Simulation summary

r²SCAN gives an O atom (bonded to 4 Ga; to 3 Ga without the defect; 2.87 Å from the defect) at an O vacancy (charge +2; the missing O was bonded to 3 Ga; nearest metals Ga at 2.4 Å, Ga at 2.5 Å, Ga at 2.6 Å, Ga at 3.5 Å and Ga at 3.5 Å) in Ga₂O₃ in the amorphous state (remark: such values missed their lab check; a learned potential made the glass; includes a lasting rearrangement of the glass) a C_Q(¹⁷O) of 2.75 MHz and an EFG tensor asymmetry of 0.63.

HSE06 on r2SCAN geometries gives an O atom (bonded to 1 In and 2 Ga; 3.73 Å from the defect) at interstitial H (charge -1; as a hydroxyl; nearest metals In at 2.6 Å, In at 2.6 Å, In at 2.7 Å, Ga at 2.8 Å and Ga at 2.9 Å) in amorphous In-Ga mixed oxide with a molar In-to-Ga ratio of 3:1 (remark: such values missed their lab check; a learned potential made the glass; it may ionize in a larger cell; metals trap two of the electrons, and in HSE06 such forms are almost never as stable as charge +1) a C_Q(¹⁷O) of 6.17 MHz.

r2SCAN+rVV10 with PBEsol's Born charges and ε∞ predicts that rutile TiO2 with 1 Al for Ti and 1 Ta for Ti in 8 formula units (lowest arrangement found, (101) film clamped to the lattice of IrO2, space group P1, the ideal rutile cell's axes, single domain at 0 K and fixed strain) (remark: this method missed its lab check; for one orientation of the dopants; undoped rutile TiO2 comes out much too soft) has a large-signal εr (E ⊥ film plane, ±1 MV/cm) of 104, an induced out-of-plane polarisation at a field of 1 MV/cm, in the stiffer sense of 8.61 μC cm⁻² and a dielectric energy storage density under 1 MV/cm perpendicular to the film for the stiffer field sign of 4.17 J/cm³.

r2SCAN+rVV10 gives Be-doped m-ZrO₂ (P21/c), 3.12 cat% Be, with 1.56% compensating O vacancies (stress-free, one quasi-random Zr31BeO63 cell) (remark: not checked against measurements) a shortest cell edge in the pseudocubic setting of 5.125 Å, a second-longest pseudocubic lattice parameter of 5.217 Å and a longest pseudocubic lattice parameter of 5.307 Å.

scalar-relativistic Hartree-Fock gives an isolated neutral Mg–Te atom pair (lowest electronic state found, relative to the separate atoms) (remark: not checked against measurements) a V(r = 2 Å) of 1.895 eV, a V(r = 2.2 Å) of 0.391 eV and a V(r = 2.4 Å) of -0.554 eV.

PBEsol on HSE06 geometries gives Cu_Si in 4H-carborundum (4H polytype, charge +1, spin 1, on the hexagonal site of Si, about C1 symmetry, nucleus: C with 3 Si at 1.87 to 1.90 Å and 1 Cu at 2.00 Å, 3.3 Å from the atom with the most spin) a carbon-13 contact hyperfine coupling of 9.45 MHz, a b(¹³C) (where A∥ = a + 2b) of 7.68 MHz and a spin-up minus spin-down electron count in the atom's Voronoi cell of 0.185 electrons.

HSE predicts that a vacancy of B next to a vacancy of N in h-BN [P63/mmc] (at the measured lattice, charge -1, spin 1/2, about C2v symmetry, nucleus: N with 3 B at 1.44 to 1.50 Å, 2.48 Å from the atom with the most spin, mean of 2 alike) has a ¹⁴N A-tensor eigenvalue of smallest magnitude of 7.56 MHz, a ¹⁴N HFC principal value Aii (second largest in magnitude) of 7.58 MHz, a ¹⁴N hyperfine A-tensor eigenvalue with the largest absolute value of 11.4 MHz and a core contribution to A_iso(¹⁴N) of -1.02 MHz.

r2SCAN+rVV10 gives an F atom (bonded to Ge of the surface) of reacted NF3 (split into F2N (on Ge) and F (on Ge)) on bare Ge(100), with buckled dimers (p(2×2)) (coverage 0.78 per nm²) (remark: other products may be lower) an adsorbate–surface F–Ge bond length of 1.75 Å and a vertical distance above the highest heavy atom of the adsorbate-free surface of 1.2 Å.

RPBE//r2SCAN+rVV10 gives the reaction InI* + 2 F* → In vacancy + InF2I(g) at a top In atom (originally bonded to 3 O and 3 F) on fluorinated In₂O₃(111) surface of the bixbyite phase at a F coverage of 3.4 nm⁻² (1.78 nm² cell) (remark: not checked against measurements) a ΔE_des of the etch product of 3.21 eV.

r2SCAN-D4//ωB97X-D3(BJ) gives the gas-phase dissociative ionization e⁻ + Cu(acac)(N2) → Cu(N2)⁺ + acac + 2 e⁻ (acac: acetylacetonato) (remark: not checked against measurements) a thermochemical reaction threshold ΔE(0 K) of 11.54 eV.

PBE0-D3(BJ)//ωB97X-D3(BJ) predicts that the gas-phase reaction HfCpCl3 + cyclo[NHSiH2NHSiH2] → Hf(cyclo[NSiH2NHSiH2])Cl3 + CpH (second reactant: a molecular model of a silazane ring of two Si; surface modeled: silicon nitride) (remark: not checked against measurements; a structure keeps a stray imaginary mode) has a Δ‡H at 298 K (singlet PES, referenced to separated reactants) of 95.5 kJ mol⁻¹.

transition-state theory on optB88-vdW//r2SCAN+rVV10 predicts that MoO2Cl2 adsorbed on a full inhibitor layer of acetylacetone (enol) (bound by Hacac → C5H7O2* + ½ H2; 2.7 per nm²), less one molecule per cell, on bare W(110) (1.48 nm² cell) (remark: not checked against measurements; its electronic state is in doubt; with estimated vibrations) has an Ea(molecular desorption, 400 °C) in the Arrhenius rate law of 4.83 eV, a log10 k_des (k_des in s⁻¹) for desorption of the intact molecule at 250 °C of -28.6, a log10 k_des (k_des in s⁻¹) for desorption of the intact molecule at 400 °C of -18.1 and a log10 k_des (k_des in s⁻¹) for desorption of the intact molecule at 550 °C of -11.6.

optB88-vdW//rev-vdW-DF2 gives the reaction Al(acac)(CH3)* → Al(acac)* + CH3* on Mo(111) (acac: acetylacetonate) (remark: the same calculation in rev-vdW-DF2 missed its lab check) an Ea from the adsorbed reactant of 0.67 eV.

HSE gives threefold-coordinated Si atom bonded to two Si and one O, close to the Al₂O₃/Si(001) interface (0.6 Å into the Si from interface 2, the lower (001) face of Si against Al2O3, total charge +1, reaction: Si-H + H on an anion → bare Si + H2) (remark: one path at one site in one model; this method missed its lab check) a TS energy vs. isolated DB⁰ + H₂(g) + h⁺ at the Si VBM of 0.04 eV and an energy of the reaction end point, taking the isolated charge-neutral dangling bond plus H₂(g) plus a hole at the silicon VBM as zero of -0.25 eV.

HISS + one-dimensional multiphonon theory with HSE06 coupling predicts that Fᵢ in monoclinic zirconium(IV) oxide [P2₁/c] (net spin 2 μB at charge +1 and 1 μB at charge 0, in a metastable form at charge +1) (remark: the same atoms are lower as another defect; the carrier changes its orbital on the way; the host also self-traps holes; from an extrapolated curve; near or past the s-wave limit, so it only shows fast capture; such values missed their lab check badly, and real capture can be far faster) has a direct non-radiative multiphonon capture cross-section for holes at room temperature, defect initially in charge state 0 of 3e-14 cm².

r²SCAN predicts that an O atom (bonded to 2 In and 2 Ga; 3.45 Å from the defect) at an O vacancy (charge +2; the missing O was bonded to 2 In and 1 Zn; nearest metals In at 2.3 Å, In at 2.6 Å, Zn at 2.8 Å, Ga at 2.9 Å and Ga at 3.4 Å) in amorphous multicomponent oxide with In, Ga and Zn cations in a mole ratio of 3:2:1 (remark: not checked against measurements; a learned potential made the glass; without the cell's charged background, about 0.2 eV higher per unit of positive charge; with the core hole its sign may differ) has an initial-state ΔBE(O 1s) vs. the O mean in the defect-free film of 0.41 eV and an initial-state ΔBE(O 1s) vs. the same atom without the defect of 0.06 eV.